First-principles data

Compound, Functional, Result
SiO2(100) (P41212) grown on CsF(100) (Fm-3m), r2SCAN+rVV10 with HSE06 band edges, E_v(SiO2) - E_v(CsF) -0.553 eV; E_c(SiO2) - E_c(CsF) -0.343 eV
"MgBr2(0001) (P-3m1) grown on La2O3(0001) (P-3m1), fit 2", r2SCAN+rVV10 with HSE06 band edges, E_v(MgBr2) - E_v(La2O3) -1.86 eV; E_c(MgBr2) - E_c(La2O3) -1.67 eV
HfSe2(0001) (P-3m1) grown on CrCl3(0001) (R-3), r2SCAN+rVV10 with HSE06 band edges, E_v(HfSe2) - E_v(CrCl3) 2.34 eV; E_c(HfSe2) - E_c(CrCl3) -0.570 eV
MgF2(100) (P42/mnm) grown on Ge(100) (Fd-3m), r2SCAN+rVV10 with HSE06 band edges, E_v(MgF2) - E_v(Ge) -6.69 eV; E_c(MgF2) - E_c(Ge) 2.27 eV